{"formula": "Ti4WC4N", "sg": "P63/mmc", "case": "dilute Cu solute", "xc": "DFT (r2SCAN)", "heat of solution of Cu [eV]": 2.95, "heat of solution of Cu at saturation [eV]": 2.95, "change of volume by one atom of Cu [Å³]": 1.4, "excess of the heat at saturation over that from the element [eV]": 0.00}
{"formula": "VFeB6", "sg": "Pmmn, no. 59", "case": "Cu at infinite dilution", "xc": "DFT (r2SCAN)", "heat of solution of Cu [eV]": 1.54, "heat of solution of Cu at saturation [eV]": 1.54, "change of volume by one atom of Cu [Å³]": 1.0, "excess of the heat at saturation over that from the element [eV]": 0.00}
{"formula": "Mg2HfTi2CN4", "sg": "R3m, no. 160", "case": "Cu at infinite dilution", "xc": "DFT (r2SCAN)", "heat of solution of Cu [eV]": 3.20, "heat of solution of Cu at saturation [eV]": 3.31, "change of volume by one atom of Cu [Å³]": 8.5, "excess of the heat at saturation over that from the element [eV]": 0.11}
{"formula": "Fe3Co5", "sg": "Cmmm, no. 65", "case": "Cu at infinite dilution", "xc": "DFT (r2SCAN)", "heat of solution of Cu [eV]": 0.29, "heat of solution of Cu at saturation [eV]": 0.29, "change of volume by one atom of Cu [Å³]": -0.5, "excess of the heat at saturation over that from the element [eV]": 0.00}
{"formula": "HfCo2B2", "sg": "I4/mmm", "case": "dilute Cu solute", "xc": "DFT (r2SCAN)", "heat of solution of Cu [eV]": 0.96, "heat of solution of Cu at saturation [eV]": 0.96, "change of volume by one atom of Cu [Å³]": 1.1, "excess of the heat at saturation over that from the element [eV]": 0.00}
{"formula": "Ti8N7", "sg": "Fm-3m, no. 225", "case": "Cu at infinite dilution", "xc": "DFT (r2SCAN)", "heat of solution of Cu [eV]": 2.56, "heat of solution of Cu at saturation [eV]": 2.56, "change of volume by one atom of Cu [Å³]": 0.3, "excess of the heat at saturation over that from the element [eV]": 0.00}
{"formula": "Ta3C2N", "sg": "P6_3/mmc, no. 194", "case": "Cu at infinite dilution", "xc": "DFT (r2SCAN)", "heat of solution of Cu [eV]": 2.80, "heat of solution of Cu at saturation [eV]": 2.80, "change of volume by one atom of Cu [Å³]": -0.2, "excess of the heat at saturation over that from the element [eV]": 0.00}
{"formula": "ordered TiTa0.5Nb0.5C2", "sg": "I-4m2, no. 119", "case": "Cu at infinite dilution", "xc": "DFT-PBEsol", "heat of solution of Cu [eV]": 2.86, "heat of solution of Cu at saturation [eV]": 2.86, "change of volume by one atom of Cu [Å³]": 8.6, "excess of the heat at saturation over that from the element [eV]": 0.00}
{"formula": "rhombohedral La2Co7", "case": "Cu at infinite dilution", "xc": "DFT (r2SCAN)", "heat of solution of Cu [eV]": -0.32, "heat of solution of Cu at saturation [eV]": -0.10, "change of volume by one atom of Cu [Å³]": 1.7, "excess of the heat at saturation over that from the element [eV]": 0.22}
{"formula": "CrFeCo3RhSi2", "sg": "Pmm2, no. 25", "case": "Cu at infinite dilution", "xc": "DFT (r2SCAN)", "heat of solution of Cu [eV]": 0.62, "heat of solution of Cu at saturation [eV]": 0.62, "change of volume by one atom of Cu [Å³]": -2.9, "excess of the heat at saturation over that from the element [eV]": 0.00}
{"formula": "Fe5Co4Si", "sg": "R-3m, no. 166", "case": "Cu at infinite dilution", "xc": "DFT (r2SCAN)", "heat of solution of Cu [eV]": 0.53, "heat of solution of Cu at saturation [eV]": 0.53, "change of volume by one atom of Cu [Å³]": 1.6, "excess of the heat at saturation over that from the element [eV]": 0.00}
{"formula": "TaW2Mo2", "sg": "P4/nmm, no. 129", "case": "Cu at infinite dilution", "xc": "DFT (r2SCAN)", "heat of solution of Cu [eV]": 1.78, "heat of solution of Cu at saturation [eV]": 1.78, "change of volume by one atom of Cu [Å³]": -4.9, "excess of the heat at saturation over that from the element [eV]": 0.00}